Calculated properties

rVV10 gives Te on the Cl site (site 2 of 3) in rhombohedral technetium trichloride (space group R-3m, no. 166) (substituted fraction x = 1/18) (remark: doubtful: it relaxed to a cell whose proportions differ from the given one's by over 8%) a M_tot per cell of 1 Bohr magnetons and a largest local spin magnetic moment μ_spin of 0.502 Bohr magnetons.